Relaxed structures from a DFT study of a free-standing 0.78 nm thick (10-11) film of TaSi2 (P6222); 20 atomic layers, both faces Si-terminated and cut 0.67 Å above the next Si layer

They can include metastable forms, forms that only their symmetry keeps from distorting, and reference structures, such as a clean host or a free molecule. Many lattices were held, and may come from another functional.

A film (14 Si and 6 Ta atoms), relaxed in PBEsol:
20
Lattice="4.7827 0 0 2.3914 7.7549 0 0 0 22.1" pbc="T T F"
Si 3.665 4.48 7.582
Si 3.491 6.912 7.626
Si 4.806 1.618 8.24
Ta 1.246 3.883 8.734
Si 5.971 6.446 8.664
Ta 2.367 0.909 9.291
Si 3.617 3.155 9.823
Ta 3.568 5.735 9.999
Si 4.761 0.201 10.373
Si 1.122 2.42 11.022
Si 5.905 4.971 11.078
Si 4.761 7.189 11.727
Ta 3.568 1.656 12.101
Si 3.617 4.235 12.277
Ta 2.367 6.481 12.809
Si 1.189 0.944 13.436
Ta 1.246 3.507 13.366
Si 4.806 5.772 13.86
Si 3.491 0.478 14.474
Si 3.665 2.91 14.518

A film (14 Si and 6 Ta atoms), relaxed in r2SCAN:
20
Lattice="4.7827 0 0 2.3914 7.7549 0 0 0 22.1" pbc="T T F"
Si 3.686 4.456 7.56
Si 3.327 6.841 7.562
Si 4.804 1.63 8.234
Ta 1.263 3.887 8.723
Si 5.984 6.466 8.714
Ta 2.359 0.912 9.279
Si 3.639 3.152 9.815
Ta 3.616 5.745 9.974
Si 4.778 0.217 10.345
Si 1.159 2.426 11.013
Si 5.942 4.965 11.087
Si 4.778 7.173 11.755
Ta 3.616 1.645 12.126
Si 3.639 4.238 12.285
Ta 2.359 6.478 12.821
Si 1.201 0.925 13.386
Ta 1.263 3.503 13.377
Si 4.804 5.76 13.866
Si 3.327 0.549 14.538
Si 3.686 2.934 14.54
